Simulation summary

According to PET-MAD-S 1.6 (machine-learned potential), the (100) FrLiMgTe₂ surface in I4̄m2 (slab thickness = 13.9 Å) has a specific surface energy of 0.40 J m-2. At the HSE level, the (001) Co₄Ge₆Zr surface in I4̄2m (slab thickness = 8.5 Å) (remark: doubtful: it includes the strain energy of another functional's geometry) shows a specific surface energy of 1.45 J m-2. At the MS-PBEl level, the (010) GeO₈SiSn₂ surface in Imm2 (slab thickness = 9.7 Å) (remark: doubtful: it includes the strain energy of another functional's geometry) shows a specific surface energy of 0.85 J m-2. According to HISS, the (101̄0) GdInPt₂ surface in P6₃/mmc (slab thickness = 7.9 Å) (remark: doubtful: it includes the strain energy of another functional's geometry) has a specific surface energy of 1.68 J m-2. At the DFT-LDA level, the (100) Bi₂LaSb₂ surface in Cmcm (slab thickness = 9.0 Å) (remark: doubtful: it includes the strain energy of another functional's geometry) shows a specific surface energy of 0.70 J m-2. At the r²SCAN level, the (010) ordered InP₀.₅As₀.₅ surface in Cm (slab thickness = 8.5 Å) shows a specific surface energy of 0.62 J m-2. At the GGA-PBEsol level, the (11-20) surface of LiN3 in R-3m (8.1 Å film) shows a specific surface energy of 0.17 J m-2. At the GGA-PBEsol level, the (001) CaO₂Zn surface in Pnma (slab thickness = 16.0 Å) shows a specific surface energy of 1.22 J m-2. According to r2SCAN+rVV10, the (110) TiV₅ surface in C2/m (slab thickness = 7.3 Å) (remark: doubtful: it includes the strain energy of another functional's geometry) has a specific surface energy of 2.81 J m-2. According to PET-OMat-S+D3(BJ) (machine-learned potential), the (010) HgS₃Se₂Zn₄ surface in Imm2 (slab thickness = 7.9 Å) has a specific surface energy of 0.53 J m-2. At the MACE-MPA-0 (machine-learned potential) level, the (110) Ni₃Rb₂S₄ surface in Fmmm (slab thickness = 10.0 Å) shows a specific surface energy of 0.70 J m-2. According to mBEEF, the (001) tetragonal AgCl₂Cs surface (slab thickness = 9.7 Å) (remark: doubtful: it includes the strain energy of another functional's geometry) has a specific surface energy of 0.12 J m-2. At the r2SCAN-L level, the (010) CMoS surface in Cmc2₁ (slab thickness = 20.2 Å) (remark: doubtful: it includes the strain energy of another functional's geometry) shows a specific surface energy of 0.74 J m-2. According to r2SCAN+SOC, the (101̄0) AuZn₅ surface in P6̄2m (slab thickness = 4.1 Å) (remark: doubtful: it includes the strain energy of another functional's geometry) has a specific surface energy of 1.05 J m-2. According to r2SCAN-L, the (010) Al₄NbNi₂Ru₃ surface in Amm2 (slab thickness = 4.2 Å) (remark: doubtful: it includes the strain energy of another functional's geometry) has a specific surface energy of 2.09 J m-2. According to HISS, the (110) surface of NaCuC2 in P4/mmm (13.1 Å film) (remark: doubtful: it includes the strain energy of another functional's geometry) has a specific surface energy of 0.18 J m-2. At the GGA-PBEsol level, the (0001) surface of manganese (Mn) in P6₃/mmc (slab thickness = 4.0 Å) shows a specific surface energy of 3.00 J m-2. At the WC level, the (110) Cs₂Ni₃Te₄ surface in Fmmm (slab thickness = 8.5 Å) (remark: doubtful: it includes the strain energy of another functional's geometry) shows a specific surface energy of 0.62 J m-2. According to HSE, the (110) surface of Mg2Sc2Co in I4/mmm (8.8 Å film) (remark: doubtful: it includes the strain energy of another functional's geometry) has a specific surface energy of 1.27 J m-2. According to MACE-MPA-0 (machine-learned potential), the (110) surface of rock-salt SnSe in Fm-3m (8.4 Å film) has a specific surface energy of 0.15 J m-2. At the DFT-LDA level, the (010) Ni₃Si₄ surface in C2/m (slab thickness = 9.0 Å) (remark: doubtful: it includes the strain energy of another functional's geometry) shows a specific surface energy of 2.01 J m-2. At the GGA-PBEsol level, the (001) surface of AuZn in P213 (7.5 Å film) shows a specific surface energy of 0.94 J m-2. According to r2SCAN+rVV10, the (100) Rh₃Sn surface in I4/mmm (slab thickness = 7.9 Å) (remark: doubtful: it includes the strain energy of another functional's geometry) has a specific surface energy of 2.16 J m-2. At the r²SCAN level, the (001) ordered RuGe₀.₅Si₀.₅ surface in P2₁ (slab thickness = 14.3 Å) shows a specific surface energy of 2.32 J m-2. At the r2SCAN+D3(BJ) level, the (010) Ag₂CdSeSiTe₃ surface in Cm (slab thickness = 17.5 Å) (remark: doubtful: it includes the strain energy of another functional's geometry) shows a specific surface energy of 0.50 J m-2. At the N12 level, the (110) CoMnRuSn surface in F4̄3m (slab thickness = 6.4 Å) (remark: doubtful: it includes the strain energy of another functional's geometry) shows a specific surface energy of 1.98 J m-2. According to HSE, the (101̄0) Cd₃S₂Se surface in P6₃mc (slab thickness = 3.6 Å) has a specific surface energy of 0.25 J m-2. At the r2SCAN+SOC level, the (110) surface of MgYPt2 in Fm-3m (7.0 Å film) shows a specific surface energy of 1.13 J m-2. According to GGA-PBEsol, the (100) AgAsO₄Zn surface in I4̄ (slab thickness = 7.5 Å) has a specific surface energy of 0.66 J m-2. According to MACE-MPA-0 (machine-learned potential), the (100) PtTi₅Zn₂ surface in I4/mmm (slab thickness = 3.8 Å) has a specific surface energy of 1.54 J m-2. According to PET-OMAD-S (machine-learned potential), the (101̄0) BiKPb surface in P6₃mc (slab thickness = 12.0 Å) has a specific surface energy of 0.45 J m-2. According to GGA-PBEsol, the (110) BaCuGa₂Pd surface in P4/nmm (slab thickness = 6.5 Å) has a specific surface energy of 0.85 J m-2.